PBEsol on HSE06 geometries run on wurtzite zinc oxide (space group P6_3mc, #186), Na–Cu defect pair (Na_Zn–Cu_Zn), charge 0, spin 1, about Cs symmetry, nucleus: Zn with 4 O at 1.95 to 2.04 Å, 3.23 Å from the atom with the most spin, mean of 2 alike (remark: the isotropic part lacks core polarization) finished: isotropic ⁶⁷Zn hyperfine coupling a = -3.00 MHz, axial ⁶⁷Zn hyperfine coupling b (A∥ = a + 2b) = -0.73 MHz